MnTe, two-dimensional (2D) nanosheet, on the lattice of CuTe; PBEsol (remark: doubtful); work function 4.2 eV
ordered Sn0.5Ge0.5Se (#26), on the lattice of SnGeS2; rev-vdW-DF2 (remark: doubtful: the gap is so narrow that the bands may be inverted); mean electron mass 0.16 electron masses